Computed values

formula & case & method & remark & shortest bond from adsorbate H to surface Ti [Å] & largest change in Hf-C bond length on adsorption [Å] \\
\hline
HfCp2Me2 adsorbed on bare TiN(100) & coverage 0.86 per nm², intact & r2SCAN+rVV10 & the program warned about an electronic state & 2.41 & 0.014 \\